4H-silicon carbide [P6₃mc, #186], Hᵢ–Nᵢ, 4H polytype, charge 0, Cs symmetry | PBEsol at r2SCAN's lattice | d(H–C) at the defect 1.114 Å | d(N–C) at the defect 1.405 Å